| compound | symmetry | system | theory | remark | result |
|---|---|---|---|---|---|
| D023 Pd3Mn | - | dilute Cu impurity | DFT-r2SCAN | it replaces Pd | heat of solution ΔH_sol at the solubility limit 0.09 eV; volume difference relative to the pure host -3.2 Å³ per solute atom |
| Mg2OS | Pmmn | (101) facet, outermost layer S, subsurface MgO | DFT-r2SCAN | - | γ_surf 1.02 J m-2 |
| AlGaSr2Se5 | Cmc21 | Se vacancy defect (VSe), 4a position with (x, y, z) = (0, 0.28, 0.02) | DD-RSH-CAM | further charges may be stable | (+2/0) defect level above the top of the valence band 2.05 eV; (+2/0) defect level below the bottom of the conduction band 0.60 eV |
| C20H10F2N2O2 | P-1 | H vacancy defect (VH), atomic position 2i: 0.11, 0.28, 0.38 | r2SCAN+rVV10 with HSE06 band edges | further charges may be stable | zero-phonon line (ZPL) for hole capture at q = -1 2.89 eV; relaxation energy for hole capture in charge state -1 0.56 eV; average phonon energy for hole capture in charge state -1 108 meV; classical barrier for nonradiative hole capture in charge state -1 2.44 eV; free-to-bound emission peak (radiative hole capture, initial q = -1) 2.33 eV; emission linewidth at 300 K for hole capture by the -1 charge state 0.59 eV |
| MgCd2ZnO4 | Imma | Li on Cd's site, site 4a at 0 0 0, in the growth that favours it most | r2SCAN with HSE06 band edges | further charges may be stable | defect formation energy at the valence band maximum (q = +1) 1.05 eV; defect formation energy at the valence band maximum (q = -1) 1.40 eV |
| Ni4NdSi | Cmmm | (110) facet, outermost layer Ni, subsurface NiSi | DFT-r2SCAN | - | workfunction 4.80 eV |
| monoclinic HfO2 | P21/c | C on O's site next to Lu on Hf's site | PBE0 | the host may rearrange around C_O–Lu_Hf(+5); C_O–Lu_Hf(+5) may not be converged; the host may rearrange around C_O(+6); C_O(+6) may not be converged | pairing energy for (C_O-Lu_Hf)⁺⁵ formed from C_O⁺⁶ + Lu_Hf⁻¹ (positive = bound) 1.52 eV |
| CoTiSi | Pnma | neutral Ti vacancy defect (VTi), at the Ti-rich extreme | DFT-r2SCAN | - | formation energy E_f 3.82 eV |
| zinc-blende InAs | - | Ir-on-In substitution (IrIn) | r2SCAN+rVV10 with HSE06 band edges | - | number of unpaired electrons per defect of charge +2 0.00; number of unpaired electrons per defect of charge +1 1; number of unpaired electrons per defect of charge 0 0.00 |
| SrCuInS3 | P21/m | N on S's site, site 2e at 0.56 0.25 0.84, in the growth that favours it most | r2SCAN with HSE06 band edges | further charges may be stable | midgap formation energy 2.53 eV |
| Mg5BaAs4 | P-3m1 | Ba vacancy defect (VBa), at the defect's most favorable μ limit | r2SCAN with HSE06 band edges | - | midgap formation energy 0.72 eV |
| GeSeS | P21/c | Se on S's site, in the growth that favours it most | r2SCAN+rVV10 with HSE06 band edges | - | defect formation energy at the valence band maximum (q = +1) -0.14 eV; defect formation energy at the valence band maximum (q = 0) 0.02 eV |
| Ga2TeS2 | I41md | F-on-S substitution (FS) | r2SCAN+rVV10 with HSE06 band edges | - | (+1/-1) defect level above the top of the valence band 1.51 eV; (+1/-1) defect level below the bottom of the conduction band 1.50 eV |
| SrAs2O6 | P-31m | Nd on Sr's site, in the growth that favours it most | r2SCAN with HSE06 band edges | - | defect formation energy at the valence band maximum (q = +1) -2.82 eV; defect formation energy at the valence band maximum (q = -1) 7.40 eV |
| ReNd3O7 | Cmcm | (001) facet, outermost layer a half-occupied layer of NdRe, subsurface 2 O | DFT-r2SCAN | 4f moments left out | m_loc of the uppermost Re sites 0.69 μB |
| Al12AuY4 | Im-3m | (100) facet, outermost layer AuAl8, subsurface Al and, on the other side, outermost layer Al, subsurface Y4Al2 | DFT-r2SCAN | - | γ_avg 1.28 J m-2; mean tensile surface stress τ (in-plane average) 2.2 N/m |
| AuCuF5 | P-1 | (011) facet, outermost layer F, subsurface F and CuAuF | DFT-r2SCAN | - | empty surface state depth below EC 0.14 eV; directionally averaged tensile surface stress 0.8 N/m |
| baddeleyite (ZrO2) | - | B-on-Zr substitution (BZr) | DD-RSH-CAM | - | (0/-1) defect level above the top of the valence band 1.76 eV; (0/-1) defect level below the bottom of the conduction band 4.52 eV |
| YMg4Cu | Cmmm | (110) surface, ending in Mg over Mg and Mg and, on the other side, ending in Mg over Mg, Mg, Mg and Mg | DFT-r2SCAN | - | γ_avg 0.87 J m-2; mean tensile surface stress τ (in-plane average) 0.3 N/m |
| ZnCuPt2 | I4/mmm | - | DFT-r2SCAN | - | theoretical electronic band gap Eg with SOC included 0.00 eV |
| NaBH4 | P42/nmc | interstitial Li | DD-RSH-CAM | further charges may be stable | (+1/0) defect level above the top of the valence band 7.80 eV; (+1/0) defect level below the bottom of the conduction band 2.14 eV |
| monoclinic CuNb2O6 | P21/c | (011) surface, ending in O over O and O | DFT-r2SCAN | - | empty surface state depth below EC 0.33 eV; directionally averaged tensile surface stress -0.7 N/m |
| InNi2Zr2Sb | I-42d | (101) facet, outermost layer ZrSb, subsurface Ni, from the bulk band edges | DFT-r2SCAN | - | ionization potential 4.30 eV |
| SmRb3P2S8 | P21 | (10-1) facet, outermost layer Rb, subsurface S, from the bulk band edges | DFT-HSE06 | 4f levels left out | ionization potential 4.81 eV |